Calculated properties

ligand-transfer intermediate in the gas-phase reaction Pt(CH<sub>2</sub>CHCH<sub>2</sub>)<sub>2</sub> + SiCl(CH<sub>3</sub>)<sub>3</sub> → Pt(CH<sub>2</sub>CHCH<sub>2</sub>)Cl + Si(CH<sub>2</sub>CHCH<sub>2</sub>)(CH<sub>3</sub>)<sub>3</sub>, singlet state, reacting bonds present: old Pt–C and new Pt–Cl only by ωB97M-V//ωB97X-D3(BJ) (remark: not checked against measurements) => enthalpy at 298 K relative to the separated reactants 46.9 kJ/mol
entrance-channel complex of the gas-phase TiBr<sub>4</sub> + CH<sub>3</sub>CH<sub>2</sub>OH → Ti(CH<sub>3</sub>CH<sub>2</sub>O)Br<sub>3</sub> + HBr protolysis, singlet state by r²SCAN-D4//ωB97X-D3(BJ) (remark: not checked against measurements) => enthalpy at 298 K relative to the separated reactants -46.4 kJ/mol
intermediate of the gas-phase oxidative addition IrCp + CH4 → IrH(CH3)Cp, triplet state, old and new bonds both present by PW6B95-D3(BJ)//ωB97X-D3(BJ) (remark: not checked against measurements; strong spin-orbit coupling is left out) => enthalpy at 298 K relative to the separated reactants -75.6 kJ/mol
gas-phase RhH<sub>2</sub>Cl + BH<sub>3</sub> ligand-exchange product complex before dissociation into RhH<sub>3</sub> and BH<sub>2</sub>Cl, singlet state by ωB97M-V//ωB97X-D3(BJ) (remark: not checked against measurements) => enthalpy at 298 K relative to the separated reactants -179.0 kJ/mol
product complex of the gas-phase oxygen transfer Ir(hfac)(CO)2 + N2O → IrO(hfac)(CO)2 + N2, singlet; hfac: hexafluoroacetylacetonate by ωB97M-V//ωB97X-D3(BJ) (remark: not checked against measurements; spin-contaminated) => enthalpy at 298 K relative to the separated reactants 87.7 kJ/mol
entrance-channel complex of the gas-phase In(CH<sub>3</sub>)(OH)<sub>2</sub> + H<sub>2</sub>O → In(OH)<sub>3</sub> + CH<sub>4</sub> protolysis, singlet state by PW6B95-D3(BJ)//ωB97X-D3(BJ) (remark: not checked against measurements) => enthalpy at 298 K relative to the separated reactants -57.5 kJ/mol
the reactant complex of the gas-phase ligand exchange BBr(CH3)2 + Al(CH3)3 → B(CH3)3 + Al(CH3)2Br, singlet by r²SCAN-D4//ωB97X-D3(BJ) (remark: not checked against measurements) => enthalpy at 298 K relative to the separated reactants -30.6 kJ/mol
the reactant complex of the gas-phase protolysis AlH(CH3O)(CH3) + CH3OH → AlH(CH3O)2 + CH4, singlet by r²SCAN-D4//ωB97X-D3(BJ) (remark: not checked against measurements) => enthalpy at 298 K relative to the separated reactants -87.0 kJ/mol